the reaction Ni(Me-amd)2* → Ni(CH3NC(CH3)NCH2)(Me-amd)* + H* on Ni(111) (Me-amd: N,N'-dimethylacetamidinate) was studied in RPBE//rev-vdW-DF2 (remark: the reactant is unbound in this method, so this means little), where its forward barrier Ea,fwd, referenced to the adsorbed reactant equals 0.75 eV.
the loss of one O atom from adsorbed CCCHCHCO to the Rh(100) surface, leaving CCHCHCC* and O* was studied in r²SCAN+rVV10//rev-vdW-DF2 (remark: the same calculation in rev-vdW-DF2 missed its lab check), where its forward barrier Ea,fwd, referenced to the adsorbed reactant equals 1.25 eV.
Within optB88-vdW//rev-vdW-DF2, the surface reaction CH₂CH(a) → CH₂C(a) + H(a) on the Si termination of HfSi(210) (unit cell axes b < c < a) (remark: the same calculation in rev-vdW-DF2 missed its lab check) is found to have a forward barrier Ea,fwd, referenced to the adsorbed reactant of 0.86 eV.
the surface reaction CH₃CNCH₃_ads → CH₃CNCH₂_ads + H_ads on CoSi₂(110), Co/Si termination was studied in optB88-vdW//rev-vdW-DF2 (remark: the same calculation in rev-vdW-DF2 missed its lab check), where its forward barrier Ea,fwd, referenced to the adsorbed reactant equals 1.23 eV.
Within r²SCAN+rVV10//rev-vdW-DF2, the reaction Ru(hfac)2(CO)2* → Ru(hfac)(CO)2* + hfac* on Ru(0001) precovered with 5.0 O per nm² (1.59 nm² cell, hfac: hexafluoroacetylacetonate) (remark: the same calculation in rev-vdW-DF2 missed its lab check on clean surfaces' barriers; the barrier may be too high, as the path starts above the reactants' lowest state; DFT didn't follow the whole path) is found to have a forward barrier Ea,fwd, referenced to the adsorbed reactant of 1.23 eV.
the reaction Mo(CH2CHCH2)Cp(CO)2* → Mo(CH2CHCH2)Cp(CO)* + CO* on Mo(321) precovered with 10.8 H per nm² (1.67 nm² of surface per periodic cell) was studied in rev-vdW-DF2 (remark: this method missed its lab check on clean surfaces' barriers; an adsorbate's ring lies on the surface, and has nearly left its metal; the saddle has no imaginary mode on a rigid slab), where its forward barrier Ea,fwd, referenced to the adsorbed reactant equals 0.33 eV.
Within rev-vdW-DF2, Ir(cyclo[CH₂CHCHCHCHCH])(methylcyclopentadienyl)* → Ir(methylcyclopentadienyl)* + cyclo[CH₂CHCHCHCHCH]* on the Ir(100) surface (remark: this method missed its lab check; a bond is so stretched that an adsorbate may be little more than its pieces; an adsorbate's ring lies on the surface, and has nearly left its metal; the barrier may be too low, as DFT didn't follow the whole path) is found to have a forward barrier Ea,fwd, referenced to the adsorbed reactant of 0.41 eV.
the reaction CH* → C* + H* on Al/Cu-terminated η2-CuAl(001) (axes b < c < a) was studied in optB88-vdW//rev-vdW-DF2 (remark: the same calculation in rev-vdW-DF2 missed its lab check), where its forward barrier Ea,fwd, referenced to the adsorbed reactant equals 1.89 eV.
Within r²SCAN+rVV10//rev-vdW-DF2, the reaction NiCp(NO)* → Ni(cyclo[CCHCHCHCH])(NO)* + H* on Ni-terminated δ-Ni2Si(100) (axes b < a < c) (remark: the same calculation in rev-vdW-DF2 missed its lab check; an adsorbate's ring lies on the surface, and has nearly left its metal) is found to have a forward barrier Ea,fwd, referenced to the adsorbed reactant of 1.05 eV.
the TaN(101̄1) surface reaction Ta(CH₃)₂(NH)Cl₂* → Ta(CH₃)₂NCl₂* + H* (ε phase, N-terminated slab) was studied in r²SCAN+rVV10//rev-vdW-DF2 (remark: the same calculation in rev-vdW-DF2 missed its lab check; the barrier may be far too high, as the path may not begin at the reactant's lowest pose), where its forward barrier Ea,fwd, referenced to the adsorbed reactant equals 1.02 eV.
H₂* → 2 H* on Al/Co-terminated CoAl(110) at 3.3 N(CH₃)₂ nm⁻² precoverage (0.91 nm² of surface per periodic cell) was studied in r²SCAN+rVV10//rev-vdW-DF2 (remark: the same calculation in rev-vdW-DF2 missed its lab check on clean surfaces' barriers; the saddle is mainly another motion than the bond's breaking; the slab's lower magnetic state isn't used), where its forward barrier Ea,fwd, referenced to the adsorbed reactant equals 0.05 eV, its reverse activation energy relative to the separately adsorbed products equals 1.76 eV and its ETS − E(gas-phase reactant) equals -0.03 eV.
Within RPBE//rev-vdW-DF2, CH₃NH₂(ads) → CH₃(ads) + NH₂(ads) on Al/Cu-terminated θ CuAl₂(101) is found to have a forward barrier Ea,fwd, referenced to the adsorbed reactant of 1.84 eV and an ETS − E(gas-phase reactant) of 1.28 eV.
the reaction (Cp)* → cyclo[CCHCHCHCH]* + H* on Si/Ti-terminated C54-TiSi2(131) (axes a < b < c) was studied in rev-vdW-DF2 (remark: this method missed its lab check), where its forward barrier Ea,fwd, referenced to the adsorbed reactant equals 1.44 eV.
the reaction SiHF3* → SiHF2* + F* on Si-terminated Mo5Si3(110) was studied in rev-vdW-DF2 (remark: this method missed its lab check), where its forward barrier Ea,fwd, referenced to the adsorbed reactant equals 0.91 eV and its ETS − E(gas-phase reactant) equals 0.68 eV.
dissociation of adsorbed C₂H₅ into C₂H₄* and H* on Al-terminated Ni₂Al₃(101̄1) was studied in rev-vdW-DF2 (remark: this method missed its lab check), where its forward barrier Ea,fwd, referenced to the adsorbed reactant equals 1.25 eV.
HI* → H* + I* on Si-terminated NbSi₂(101̄2) with 7.8 F/nm² precoverage (1.53 nm² of surface per periodic cell) was studied in optB88-vdW//rev-vdW-DF2 (remark: the same calculation in rev-vdW-DF2 missed its lab check on clean surfaces' barriers; the surface itself rearranges; the layer rearranges into a lower form than its reference; the layer has a lower arrangement that the search missed; the barrier may be too high, as the path starts above the reactants' lowest state; counts from the reactant's rearranged layer; the top may be too high, as its layer is in a higher form than the reactant's), where its forward barrier Ea,fwd, referenced to the adsorbed reactant equals 0.84 eV.
the reaction Co(acac)2* → Co(CH3C(O)CHC(CH2)O)(acac)* + H* on Co/Si-terminated CoSi(100) precovered with 1.9 acac per nm² (1.56 nm² cell, acac: acetylacetonate) was studied in optB88-vdW//rev-vdW-DF2 (remark: the same calculation in rev-vdW-DF2 missed its lab check on clean surfaces' barriers), where its forward barrier Ea,fwd, referenced to the adsorbed reactant equals 1.17 eV.
Within optB88-vdW//rev-vdW-DF2, the reaction Ni(tmeda)* → Ni(CH3N(CH2)CH2CH2N(CH3)CH3)* + H* on Al-terminated NiAl(100) (tmeda: tetramethylethylenediamine) (remark: the same calculation in rev-vdW-DF2 missed its lab check; the barrier may be too low, as DFT didn't follow the whole path) is found to have a forward barrier Ea,fwd, referenced to the adsorbed reactant of 1.28 eV.
Within optB88-vdW//rev-vdW-DF2, the surface reaction CH₂C(CH₂)NH_ads → CH₂C(CH₂)N_ads + H_ads on HfN(100), Hf/N termination (remark: the same calculation in rev-vdW-DF2 missed its lab check) is found to have a forward barrier Ea,fwd, referenced to the adsorbed reactant of 1.46 eV.
the reaction AlH(CH3)2* → Al(CH3)2* + H* on Al-terminated γ-TiAl(110) precovered with 7.3 Br per nm² (1.37 nm² of surface per periodic cell) was studied in optB88-vdW//rev-vdW-DF2 (remark: the same calculation in rev-vdW-DF2 missed its lab check on clean surfaces' barriers; the surface itself rearranges; the layer has a lower arrangement that the search missed; the barrier may be too high, as the path starts above the reactants' lowest state; the saddle has no imaginary mode on a rigid slab; may include a further rebuilding of the surface), where its forward barrier Ea,fwd, referenced to the adsorbed reactant equals 1.16 eV.
Within rev-vdW-DF2, the reaction RuCp2* → Ru(Cp)* + (Cp)* on Al-terminated RuAl(100) precovered with 3.1 CH3CH(CH2)CH3 per nm² (1.61 nm² of surface per periodic cell) (remark: this method missed its lab check on clean surfaces' barriers; DFT didn't follow the whole path) is found to have a forward barrier Ea,fwd, referenced to the adsorbed reactant of 2.83 eV and an ETS − E(gas-phase reactant) of 2.20 eV.
the reaction SiH3CH3* → CH3* + SiH3* on Si-terminated IrSi(011) (axes b < a < c) precovered with 4.4 PF3 per nm² (1.57 nm² of surface per periodic cell) was studied in r²SCAN+rVV10//rev-vdW-DF2 (remark: the same calculation in rev-vdW-DF2 missed its lab check on clean surfaces' barriers), where its forward barrier Ea,fwd, referenced to the adsorbed reactant equals 1.66 eV, its ETS − E(gas-phase reactant) equals 1.36 eV and its ΔEa,app (covered − clean), with gas-phase reference states equals 0.35 eV.
the reaction SiCl3CH3* → SiCl2CH3* + Cl* on Co(0001) was studied in RPBE//rev-vdW-DF2 (remark: further bonds break past the saddle; the reactant is unbound in this method, so this means little), where its forward barrier Ea,fwd, referenced to the adsorbed reactant equals 0.99 eV.
Within RPBE//rev-vdW-DF2, the reaction Si2Cl6* → 2 SiCl3* on Ni/Si-terminated NiSi(111) precovered with 5.2 Cl per nm² (1.16 nm² of surface per periodic cell) (remark: the search may have missed a lower arrangement of the layer; only an estimate, as no saddle converged; the reactant is unbound in this method, so this means little) is found to have a forward barrier Ea,fwd, referenced to the adsorbed reactant of 3.90 eV.